Simulation summary

| Crystal | Space group | Theory | Result |
|---|---|---|---|
| tetragonal Zr$_{4}$AgZn$_{3}$ | P4/mmm, no. 123 | PET-OMat-S (machine-learned potential) | elastic constant C44 61.31 GPa; Poisson's ratio (Hill average) 0.352; longitudinal speed of sound in a polycrystal 4.506 km/s; transverse speed of sound in a polycrystal 2.151 km/s; elastic Debye temperature 269.7 K |
| rhombohedral CaAl$_{2}$P$_{2}$ | R-3m, no. 166 | DFT-PBEsol | elastic constant C44 42.10 GPa; Poisson's ratio (Hill average) 0.234; longitudinal speed of sound in a polycrystal 7.325 km/s; transverse speed of sound in a polycrystal 4.315 km/s; elastic Debye temperature 515.8 K |
| rhombohedral Lu$_{2}$Al$_{2}$GaN$_{5}$ | R-3m, no. 166 | SevenNet-l3i5 (machine-learned potential) | elastic constant C44 82.85 GPa; Poisson's ratio (Hill average) 0.346; longitudinal speed of sound in a polycrystal 6.010 km/s; transverse speed of sound in a polycrystal 2.914 km/s; elastic Debye temperature 443.2 K |
| ZrAuGa2 | P4/mmm | DFT-PBEsol | elastic constant C44 63.20 GPa; Poisson's ratio (Hill average) 0.312; longitudinal speed of sound in a polycrystal 4.432 km/s; transverse speed of sound in a polycrystal 2.314 km/s; elastic Debye temperature 299.2 K |
| trigonal NaGaSbH | P3m1, no. 156 | SevenNet-l3i5+D3(BJ) (machine-learned potential) | elastic constant C44 13.02 GPa; Poisson's ratio (Hill average) 0.322; longitudinal speed of sound in a polycrystal 3.243 km/s; transverse speed of sound in a polycrystal 1.662 km/s; elastic Debye temperature 201.9 K |
| tetragonal SrGaAlS$_{4}$ | P4/nbm, no. 125 | PET-MAD-S 1.6 (machine-learned potential) | elastic constant C44 21.83 GPa; Poisson's ratio (Hill average) 0.251; longitudinal speed of sound in a polycrystal 4.720 km/s; transverse speed of sound in a polycrystal 2.723 km/s; elastic Debye temperature 312.7 K |
| K2AuH5 | I4mm | PET-OMat-S (machine-learned potential) | elastic constant C44 6.64 GPa; Poisson's ratio (Hill average) 0.274; longitudinal speed of sound in a polycrystal 2.627 km/s; transverse speed of sound in a polycrystal 1.467 km/s; elastic Debye temperature 186.0 K |
| rhombohedral NbAl$_{5}$ | R-3c, no. 167 | PET-OMAD-S (machine-learned potential) | elastic constant C44 98.29 GPa; Poisson's ratio (Hill average) 0.182; longitudinal speed of sound in a polycrystal 7.278 km/s; transverse speed of sound in a polycrystal 4.539 km/s; elastic Debye temperature 591.6 K |
| rhombohedral Y$_{2}$In$_{2}$AlN$_{5}$ | R-3m, no. 166 | PET-OMat-S (machine-learned potential) | elastic constant C44 79.34 GPa; Poisson's ratio (Hill average) 0.299; longitudinal speed of sound in a polycrystal 6.322 km/s; transverse speed of sound in a polycrystal 3.384 km/s; elastic Debye temperature 481.2 K |
| trigonal Cs$_{2}$LaAgI$_{6}$ | P-3m1, no. 164 | DFT-HSE06 | elastic constant C44 -1.87 GPa |
| trigonal CsRb$_{2}$Cl$_{3}$ | P-3m1, no. 164 | PET-MAD-S 1.6 (machine-learned potential) | elastic constant C44 12.71 GPa; Poisson's ratio (Hill average) 0.275; longitudinal speed of sound in a polycrystal 2.990 km/s; transverse speed of sound in a polycrystal 1.665 km/s; elastic Debye temperature 163.8 K |
| trigonal Ge$_{3}$Sn$_{3}$S$_{2}$Se$_{4}$ | P-3m1, no. 164 | PET-OMAD-S (machine-learned potential) | elastic constant C44 51.75 GPa; Poisson's ratio (Hill average) 0.285; longitudinal speed of sound in a polycrystal 4.100 km/s; transverse speed of sound in a polycrystal 2.247 km/s; elastic Debye temperature 263.0 K |
| rhombohedral Lu$_{2}$IrNi$_{3}$ | R-3m, no. 166 | SevenNet-0 (machine-learned potential) | elastic constant C44 29.77 GPa; Poisson's ratio (Hill average) 0.370; longitudinal speed of sound in a polycrystal 3.789 km/s; transverse speed of sound in a polycrystal 1.721 km/s; elastic Debye temperature 232.3 K |
| hexagonal ordered Zn$_{2}$PtIn$_{0.5}$Al$_{0.5}$ | P-6m2, no. 187 | PET-OMAD-S (machine-learned potential) | elastic constant C44 18.21 GPa; Poisson's ratio (Hill average) 0.391; longitudinal speed of sound in a polycrystal 3.985 km/s; transverse speed of sound in a polycrystal 1.688 km/s; elastic Debye temperature 224.2 K |
| hexagonal WSiC$_{2}$ | P6$_{3}$mc, no. 186 | SevenNet-l3i5 (machine-learned potential) | elastic constant C44 39.60 GPa; Poisson's ratio (Hill average) 0.377; longitudinal speed of sound in a polycrystal 6.618 km/s; transverse speed of sound in a polycrystal 2.937 km/s; elastic Debye temperature 435.5 K |
| tetragonal BaMgSbF | P4/nmm, no. 129 | PET-OMAD-S (machine-learned potential) | elastic constant C44 25.97 GPa; Poisson's ratio (Hill average) 0.255; longitudinal speed of sound in a polycrystal 3.728 km/s; transverse speed of sound in a polycrystal 2.139 km/s; elastic Debye temperature 240.9 K |